Compound, Symmetry, Theory, Formation enthalpy [eV/atom]
Sc2Se2Te, Immm, LAK, -1.64
Mg2ZrCu, I4/mmm, BLYP, -0.13
chalcopyrite Ga2AsSb, -, LDA, -0.22
Sn2SiGe2, Cm, r²SCAN, 0.09